First-principles data

Nb$_{4}$Ta$_{3}$N$_{7}$ (Amm2, orthorhombic)
functional: DFT (LDA)
density of states N(E) averaged over approximately E$_{F}$ ± 0.4 eV: 0.133 states/eV per atom